Calculated properties

| formula | space group | system | functional | remark | result |
|---|---|---|---|---|---|
| the reaction CH2OH* → CH2* + OH* on Mo/N-terminated β-Mo2N(001) | - | - | rev-vdW-DF2 | - | length of the breaking C-O bond in the transition state 1.90 Å; TS imaginary mode frequency with a frozen slab (absolute value) 409 cm-1; net atomic Bader charges summed over the adsorbate in the transition state -0.70 e; ΔZPE‡ (forward) -0.08 eV |
| adsorbed molybdenum atom on the (111) facet of bcc molybdenum | - | ideal cut | r2SCAN + transition-state theory with r2SCAN vibrations | this method missed its lab check; this ideal face wouldn't be stable in equilibrium | log10 of the defect diffusion coefficient in cm²/s at 300 °C -19.6 |
| gas-phase dissociative ionization e⁻ + InCl2(dmae) → InCl(dmae)⁺ + Cl + 2 e⁻ | - | dmae: 2-dimethylaminoethoxo | r2SCAN-D4//ωB97X-D3(BJ) | not checked against measurements | thermodynamic threshold energy at 0 K 10.56 eV |
| Ti(C$_{2}$H$_{4}$)Cl$_{3}$ on Al-terminated Al$_{3}$Ti(110) | - | - | rev-vdW-DF2 | - | shortest interfacial Ti–Al bond, adsorbate Ti to surface Al 2.73 Å; shortest Ti-Ti bond length at the adsorbate/surface interface 2.75 Å; shortest interfacial C–Al bond, adsorbate C to surface Al 2.05 Å; shortest interfacial Cl–Al bond, adsorbate Cl to surface Al 2.34 Å; intramolecular Ti–C bond length of the adsorbed species 2.37 Å; intra-adsorbate C–C bond length 1.53 Å |
| gaseous GaMe2(OAc) | - | name: (acetato)dimethylgallium | ωB97M-V//ωB97X-D3(BJ) | - | C 2p character of the orbital vacated on vertical ionization 77 %; Ga 4p character of the orbital vacated on vertical ionization 10 %; H 1s character of the orbital vacated on vertical ionization 6 %; hole-orbital RMS radius (vertical ionisation) 2.0 Å |
| Be-doped rock-salt MgO (4 Be replacing Mg in 16 formula units) | - | one quasi-random cell, (001) film at -1% biaxial strain, space group P1, pseudocubic axes a ≤ b | PBEsol on r2SCAN+rVV10 geometries | not checked against measurements | average Born effective charge of O along the a axis -1.94 e; mean Born charge of oxygen in the b direction -1.95 e; average Born effective charge of O along the c axis -1.95 e |
| first intermediate on the Si–N cleavage pathway for OH⁻ attack on the SiN_x model cluster Si(NH$_{2}$)$_{2}$F-NHSiH$_{3}$ in water | - | 3 further explicit waters, etchant at 1 mol/L, associative path; at this point: adduct | ωB97M-V/SMD//B3LYP-D4 | - | Wiberg bond order (WBO) of the silicon–nitrogen bond to the leaving group 0.72; central Si atomic charge (IAO) 1.78 e; IAO-derived partial atomic charge on the N being displaced -1.18 e; bond order (Wiberg) of the new Si–O linkage 0.54 |
| amorphous HfSi | - | melt-quenched, atoms at rest | PBEsol + Kubo-Greenwood | the same calculation in r2SCAN missed its lab check on glasses; a learned potential made the glass | resistivity at 0 K 194 μΩ-cm |
| alpha-quartz SiO$_{2}$ | - | defect pair of a Zr substitutional on Si and an O vacancy, charge +1, spin 1/2, about C1 symmetry, nucleus: Zr with 3 O at 1.89 Å, part of the defect, 3.03 Å from the atom with the most spin | DFT-HSE06 | this charge is never the stable one; the isotropic part lacks core polarization | Zr-91 spin-dipolar hyperfine constant A$_{dip}$ (A∥ = A$_{iso}$ + 2A_dip) -24.2 MHz |
| gas-phase dissociative electron attachment e⁻ + Se(NMe2)(OH) → Se(OH) + NMe2⁻ | - | - | CCSD(T)//ωB97X-D3(BJ) | not checked against measurements | thermodynamic threshold energy at 0 K 1.81 eV |
| WSi$_{2}$ | No. 139 | C11b structure, under a constant hydrostatic tension of 2 GPa, in tension along [100], other stresses relaxed, stress and strain counted from the hydrostatic state | DFT-PBEsol | past the first instability in r2SCAN | true stress at 14.2% elongation 35.2 GPa; true stress at 15% elongation 34.9 GPa; true stress at 15.6% elongation 34.5 GPa; true stress at 16.2% elongation 33.4 GPa; true stress at 17.5% elongation 30.9 GPa |
| third transition state in the aqueous cleavage of the Si-N bond of Si(NH2)3-NH2 (a cluster model of silicon nitride) by F⁻ | - | 3 further explicit waters, etchant at 1 mol/L, associative path; at this point: Si-N breaks | ωB97M-V/SMD//B3LYP-D4 | - | Wiberg bond order (WBO) of the silicon–nitrogen bond to the leaving group 0.15; central Si atomic charge (IAO) 1.81 e; IAO-derived partial atomic charge on the N being displaced -0.83 e |
| β-Ga$_{2}$O$_{3}$ (C2/m) containing Si_Ga defects at 6.3×10²⁰ cm⁻³ (1.67% of all Ga sites) | - | periodic array of neutral dopants, site beside 4 O, at the undoped r2SCAN lattice, no spin-orbit coupling | LAK on r2SCAN geometries | the same calculation in HSE06 missed its lab check | Fermi level position with respect to the valence band edge (E$_{F}$ − E$_{v}$) 4.053 eV; increase in the optical absorption threshold energy 0.817 eV; electron optical mass 0.395 m_0; unscreened free-carrier plasma energy 1.49 eV |
| wurtzite Al0.83Sc0.17N with La on 8.33% of the cation sites | - | stress-free, one quasi-random Al36Sc8La4N48 cell, single domain | DFT-PBEsol | the same calculation in r2SCAN+rVV10 missed its lab check | 33 component of the piezoelectric strain tensor d 15.4 pm/V; 31 component of the piezoelectric strain tensor d -6.0 pm/V; 15 component of the piezoelectric strain tensor d -5.6 pm/V; d$_{33}$,f of a substrate-clamped film along the c axis 9.48 pm/V |
| (3-aminopropyl)triethoxysilane adsorbed on Si(100)-(2×1), with one OH and one H on each dimer, and every OH on the same side of the row | - | coverage 0.42 per nm², intact | ωB97M-V//r2SCAN+rVV10 | not checked against measurements | ΔE$_{ads}$ (negative means binding) -1.36 eV |
| In-Ga-O in the amorphous phase (In:Ga at. ratio 1:2) | - | In atom (bonded to 5 O; 1.91 Å from the defect) at an O vacancy (charge +2; the missing O was bonded to 1 In and 2 Ga; nearest metals In at 1.9 Å, Ga at 2.0 Å, Ga at 2.1 Å, In at 3.3 Å and In at 3.4 Å) | HSE06 on r2SCAN geometries | such values missed their lab check, which had only other elements; a learned potential made the glass; includes a lasting rearrangement of the glass; the sign means little, as η is near 1 | ¹¹⁵In NQCC (C_Q) -325 MHz |
| interstitial fluorine in amorphous indium gallium zinc oxide (In:Ga:Zn = 5:1:6) | - | at a site where it rests at charge -1 as a fluoride ion, with F bonded to Zn at 1.95 Å, Zn at 2.10 Å, Zn at 2.32 Å, Fermi level at the conduction band minimum, against ½F2 | DD-PBE0 | a learned potential made the glass; not checked against measurements; one site in one model | energy of formation for charge state -1 -3.27 eV |
| C49 HfSi2 | Cmcm | (011) top surface, current along [100], single crystal with fully diffuse surfaces | r2SCAN + a Boltzmann size-effect model | not checked against measurements; its bulk resistivity comes from a calculation that missed its lab check | 295 K resistivity of a 5 nm-thick film 40.0 μΩ-cm; 295 K resistivity of a 10 nm-thick film 27.7 μΩ-cm; 295 K resistivity of a 20 nm-thick film 20.8 μΩ-cm |
| transition structure for gas-phase silyl-group transfer between HfI$_{4}$ and Si$_{2}$H$_{6}$ to form Hf(SiH$_{3}$)I$_{3}$ and SiH$_{3}$I | - | singlet path | ωB97X-D3(BJ) | - | MBO(Hf–H) for the longer additional inter-reactant bond 0.13; q$_{Hirshfeld}$ (first reactant fragment) 0.01 e |
| V_N near the Al$_{2}$O$_{3}$/GaN(0001) interface | - | 1.5 Å into the GaN from interface 1, the Ga face, (0001), of GaN against Al2O3, at a site bonded to 4 Ga, Fermi level at the VBM of GaN, against N2 molecules | HISS | one site in one model; not checked against measurements | formation energy for a defect charge of 0 4.52 eV; formation energy for a defect charge of -1 7.76 eV |
| BaZrO$_{3}$ (perovskite) | - | (111) film at -2% biaxial strain, space group P-1 | DFT (LDA) | not checked against measurements | E(strained) − E(stress-free) 53.5 meV per formula unit; average in-plane stress (tensile positive) -6.2 GPa |
| gaseous CrCl4⁻ | - | anion of: chromium tetrachloride | ωB97M-V//ωB97X-D3(BJ) | - | multiplicity of the most stable spin state 4 |
| diamond (C) | - | substitutional Bi | DD-RSH-CAM | spin-orbit coupling matters here, and is left out; not converged with the cell's size; this method missed its lab check | charge-state transition level (0/+) referenced to the VBM 4.74 eV; charge-state transition level (0/+) under the CBM 0.82 eV; charge-state transition level (−/0) referenced to the VBM 5.44 eV; charge-state transition level (−/0) under the CBM 0.12 eV |
| TiN | Fm-3m | step along [010] on the (100) surface, unreconstructed, one layer high, from the vicinal (501) surface with terraces 10.5 Å wide | r2SCAN+rVV10 on rescaled PBEsol geometries | rough, as it depends on the slab's thickness; such dipoles came out smaller than the few measured ones | step dipole moment per repeat unit (positive when it reduces the work function) -0.008 D |